Computed values

rev-vdW-DF2//r2SCAN+rVV10 run on stepped 4H-SiC(0001̄) surface with bilayer steps, H-terminated except at the reaction site, reaction SiHCl(g) → SiHCl* (addition to dangling bonds; the Si atom bridges the two sites) at an atom of a step's edge and a top atom bonded to it (bare Si and bare C), 2.62 nm² surface cell (remark: not checked against measurements; other bonds change too) finished: E(product) − E(separated reactants) = -2.97 eV
B3LYP-D4/C-PCM with no outer waters run on aqueous [MoO3(C3H2O4)(H2O)]²⁻, distorted octahedral, singlet, ligand bound by 2 carboxyl O; ligand, in any protonation state: malonate finished: highest normal-mode frequency (harmonic) = 3822 cm-1
PBEsol on r2SCAN geometries run on amorphous HfO₂ sandwiched between TaN(001) electrodes with 4.8 additional O atoms/nm², interstitial O (2.2 Å into the amorphous HfO2 from the electrode's outer plane; nearest its centre are O at 0.0 Å, Ta at 2.0 Å and Hf at 2.0 Å) in a stack (remark: atoms' shifts narrowly missed their lab check; one small model of the interface; the stack has a lower, rebuilt form) finished: defect-induced initial-state Ta 4f CLS of a single atom at 3.4 Å from the centre of the defect = 0.10 eV, defect-induced initial-state N 1s CLS of a single atom at 3.6 Å from the centre of the defect = -0.01 eV, defect-induced initial-state Ta 4f CLS of a single atom at 3.6 Å from the centre of the defect = 0.08 eV
rev-vdW-DF2//r2SCAN+rVV10 run on non-crystalline HfF₄, reaction Hf(CO)* + 4 F* → Hf vacancy + HfF4(CO)(g) at a top Hf atom (originally bonded to 6 F), 1.39 nm² surface cell (remark: not checked against measurements; one site of one small amorphous model) finished: E_des of the etch product = 2.37 eV
PBEsol run on a-SiO₂ terminated by OH at an areal density of 4.1 nm⁻², band of the twist of CH2 bonded to C and N (2 modes per cell) at the reacting site after the step O-H* + O-Hf(NEtMe)3* → (O)2Hf(NEtMe)2* + HNEtMe (earlier: Hf(NEtMe)4 binds at O-H and loses NEtMe as HNEtMe), cell area 1.5 nm² (remark: not checked against measurements; one small patch, and a learned potential made the glass; the product may have lower forms) finished: IR intensity per cell with the field normal to the surface = 3.4 km/mol
LAK on r2SCAN geometries run on amorphous In-Ga-Zn-O (In:Ga:Zn = 10:1:1), O atom (neighbours Ga at 1.88 Å (which has 3 O), In at 2.10 Å (5 O), In at 2.14 Å (5 O); 2.59 Å from the defect) at an O vacancy holding one H (charge -1; as H on metal; the missing O was bonded to 3 In; nearest metals Ga at 1.6 Å, In at 2.1 Å, In at 2.1 Å, In at 2.2 Å and In at 3.9 Å) (remark: such values missed their lab check; a learned potential made the glass; it may ionize in a larger cell; metals trap two of the electrons, and in HSE06 such forms are almost never as stable as charge +1) finished: ¹⁷O quadrupolar coupling constant C_Q = 4.32 MHz, asymmetry η_Q of the quadrupole coupling tensor = 0.88
HSE06 run on diamond (carbon), Oᵢ, lowest formation energy configuration for each q finished: ΔE_f (q = 0) at a hydrostatic volume change ΔV/V_0 = -1.5% = 429 meV, ΔE_f (q = 0) at a hydrostatic volume change ΔV/V_0 = +1.5% = -418 meV, formation energy relative to the unstrained crystal at -2% biaxial strain in the (001) plane, most stable orientation, defect charge 0 = 1025 meV, formation energy relative to the unstrained crystal at +2% biaxial strain in the (001) plane, most stable orientation, defect charge 0 = -965 meV, ΔE_form (-1% strain, uniaxial stress ∥ [110], q = 0, most stable orientation) = 39 meV, ΔE_form (+1% strain, uniaxial stress ∥ [110], q = 0, most stable orientation) = -445 meV
harmonic transition-state theory on r2SCAN+rVV10//rev-vdW-DF2 run on decomposition Al(C₂H₅)₃Cl* → Al(C₂H₅)₃* + Cl* over Al-terminated γ-TiAl(110) (remark: the same calculation in rev-vdW-DF2 missed its lab check on barriers; only an estimate, as no saddle converged; the slab's lower magnetic state isn't used) finished: base-10 logarithm of the forward reaction rate constant in s⁻¹ at 200 °C = 6.5, base-10 logarithm of the forward reaction rate constant in s⁻¹ at 300 °C = 7.6, base-10 logarithm of the forward reaction rate constant in s⁻¹ at 400 °C = 8.4, log10 of the reverse rate constant in s⁻¹ at 300 °C, per site at unit coverages = 7.3